Computed values

Crystal; Space group; Method; Principal EFG component V_zz at the Yb site [×10²¹ V/m²]; Principal EFG component V_zz at the B site [×10²¹ V/m²]; Asymmetry parameter η of the B EFG tensor; B quadrupolar coupling magnitude [MHz]; B NQR frequency ν_NQR (highest line) [MHz]
cubic YbB₆; Pm3̄m; r2SCAN; 0.00; -1.25; 0.00; 1.23; 0.613